1. dicalcium germanate (Pnma, orthorhombic): G0W0 from r2SCAN one-shot GW band gap 6.54 eV